Computed values

crystal & space group & case & functional & result \\
\hline
platinum dibismuthide (PtBi₂) & Pnnm & (010) slab, 10.2 Å thick layer & hybrid DFT (HSE06) & density of states within about 0.2 eV of the Fermi level 0.377 states/eV per atom \\
zirconium titanium arsenide Zr₃TiAs₄ & P3m1 & (112̄0) slab, 9.3 Å thick layer & DFT-PBEsol & surface energy 1.6 J/m2 \\